Calculated properties

According to r2SCAN+rVV10 with HSE06 band edges, an In atom occupying a Cd lattice site (In_Cd) in ordered Mg₀.₂Cd₀.₈Te [I4̄m2, no. 119] (Wyck. 4e, frac. coords [0, 0, 0.2]) (remark: further charges may be stable) has a number of unpaired electrons (q = +1) of 0.00 and a number of unpaired electrons (q = 0) of 1.
According to r2SCAN+rVV10 with HSE06 band edges, a H vacancy (V_H) in α-Hf(HPO₄)₂·H₂O (Wyck. 4e, frac. coords [0.33, 0.77, 0.33]) (remark: further charges may be stable) has a number of unpaired electrons (q = 0) of 1 and a number of unpaired electrons (q = -1) of 0.00.
According to r2SCAN with HSE06 band edges, a Ca vacancy (V_Ca) in calcium gallate (CaGa₂O₄) [P2₁/c, no. 14] (Wyck. 4e, frac. coords [-0.0, 0.21, 0.13]) has a number of unpaired electrons (q = +2) of 2, a number of unpaired electrons (q = -1) of 1 and a number of unpaired electrons (q = -2) of 0.00.
At the r2SCAN with HSE06 band edges level, a Ti atom occupying a Ta lattice site (Ti_Ta) in aluminium tantalate (AlTaO₄) [I4₁md, no. 109] (remark: further charges may be stable) shows a number of unpaired electrons (q = 0) of 1, a number of unpaired electrons (q = -1) of 0.00 and a number of unpaired electrons (q = -2) of 1.